Calculated properties

| Compound | Space group | System | Method | Remark | Result |
|---|---|---|---|---|---|
| asymmetric 69° grain boundary (-3 -7 5)/(3 -1 11) in L10 TiAl | - | - | RPBE | not checked against measurements; sensitive to the k-points | E_GB 1.12 J/m^2 |
| first transition state in the aqueous oxidation of the Si-Ge bond of SiH2(OH)-GeH3 (a cluster model of SiGe) by peracetic acid with HF | - | 3 further explicit waters, etchant at 1 mol/L, its parts already together, multistep oxidation; at this point: Si-F forms and 5 H transfers | B3LYP-D4/C-PCM | - | Si–Ge distance to the leaving group 2.404 Å; magnitude of the imaginary frequency ν‡ 686 cm⁻¹; length of the partially formed Si-F bond 1.843 Å; bond angle between the attacking and departing groups 90 ° |
| amorphous In-Zn-O with In:Zn = 2:1 | - | H atom (of a hydroxyl; nearest O at 0.972 and 2.06 Å; its O has In at 2.17 Å (which has 6 O), In at 2.20 Å (6 O)) at interstitial H (charge -1; as a hydroxyl; nearest metals In at 2.4 Å, In at 2.6 Å, Zn at 2.7 Å, Zn at 2.7 Å and In at 2.8 Å) | LAK on r2SCAN geometries | such values missed their lab check, which had only other elements; a learned potential made the glass; it may ionize in a larger cell; metals trap two of the electrons, and in HSE06 such forms are almost never as stable as charge +1 | ²H C_Q 0.279 MHz; electric-field-gradient (EFG) asymmetry η 0.04 |
| amorphous In-Ga oxide (In:Ga = 1:2) | - | O atom (bonded to 1 In and 2 Ga at 1.82 to 2.09 Å), defect-free, quenched sample 5 | HSE06 on r2SCAN geometries | such values missed their lab check; a learned potential made the glass | ¹⁷O quadrupolar coupling constant C_Q 3.91 MHz |
| dissociation of adsorbed CoH(PF3)4 into adsorbed CoH(PF3)3 and PF3 on the Co/Si-terminated CoSi(100) surface bearing 5.1 CH3 per nm² | - | 1.56 nm² surface supercell | RPBE//rev-vdW-DF2 | only an estimate, as no saddle converged | transition-state level on the energy profile, with the gas-phase reactant as zero 3.47 eV |
| monoclinic hafnium(IV) oxide | - | osmium atom occupying a hafnium lattice site, net charge 0, spin quantum number 1, approx. C1 local symmetry | r2SCAN on HSE06 geometries | - | N↑ − N↓ summed over all Hf atoms 0.04 electrons; N↑ − N↓ summed over all O atoms 0.49 electrons; N↑ − N↓ summed over all Os atoms 1.47 electrons |
| titanium diboride (TiB2) | P6/mmm | magnesium atom occupying a titanium lattice site, Δμ_i ≤ 0 and vacancy E_f ≥ 0 as the only bounds on the rich limits, no limits from other compounds | r²SCAN | not checked against measurements; may not be converged with the cell's size | solution energy of Mg under Ti-rich conditions, relative to bulk Mg 3.10 eV; solution energy of Mg under B-rich conditions, relative to bulk Mg -0.26 eV |
| aluminium nitride (AlN) | - | yttrium atom occupying an aluminum lattice site next to a zinc atom occupying an aluminum lattice site, charge +1, spin 1, about C1 symmetry, nucleus: N with 3 Al at 1.91 Å and 1 Zn at 2.19 Å, 3.31 Å from the atom with the most spin | DD-PBE0 on HSE06 geometries | - | a_iso(¹⁴N) 7.40 MHz; ¹⁴N anisotropic hyperfine constant b (A∥ = a + 2b) 14.1 MHz; ¹⁴N nuclear quadrupole coupling constant 5.36 MHz; spin-up minus spin-down electron count in the atom's Voronoi cell 0.585 electrons |
| O vacancy with added H near the amorphous HfO2/amorphous In2O3 interface | - | within non-crystalline HfO2, 2.0 Å from interface no. 1 | r²SCAN | one site in one model; includes a wider rearrangement of the stack; a lower structure may be missing; the passivant doesn't stay bonded at the defect; binding against interstitial H probably comes from the glass's unlike sites, not an attraction; not checked against measurements | H binding energy relative to interstitial H 5.4 Å into a-HfO2, positive if bound, E_F at midgap of a-In2O3 0.42 eV |
| α-aluminum(III) oxide | - | carbon atom occupying an aluminum lattice site next to a silicon atom occupying an aluminum lattice site, charge +1, spin 1/2, about C3 symmetry, nucleus: Al with 6 O at 1.82 to 2.17 Å, 3.0 Å from the atom with the most spin, mean of 3 alike | r2SCAN on HSE06 geometries | - | ²⁷Al quadrupolar coupling constant 4.88 MHz; spin-up minus spin-down electron count in the atom's Voronoi cell 0.003 electrons |
| the reaction Rh(MeCp)(chd)* + O* → Rh(cyclo[CH2CHCHCHCHCH])(MeCp)* + OH* on Rh(211) precovered with 7.9 O per nm² | - | 1.78 nm² cell, chd: 1,3-cyclohexadiene | rev-vdW-DF2 | this method missed its lab check on clean surfaces' barriers; the layer rearranges into a higher form than its reference, and a lower one may exist; an adsorbate's ring lies on the surface, and has nearly left its metal | reaction barrier referenced to the separately adsorbed reactants 0.92 eV |
| gas-phase oxidative addition Ru(Me-amd)2(CO) + SiH4 → RuH(Me-amd)2(SiH3)(CO) | - | Me-amd: N,N'-dimethylacetamidinate | ωB97M-V//ωB97X-D3(BJ) | this method missed its lab check on transition metals' reaction enthalpies; a species has a lower, rearranged form; the bond is only partly broken in the product | Gibbs free energy of reaction at 200 °C and 1 bar -27.0 kJ/mol; Gibbs free energy of reaction at 300 °C and 1 bar -11.7 kJ/mol; Gibbs free energy of reaction at 400 °C and 1 bar 3.4 kJ/mol |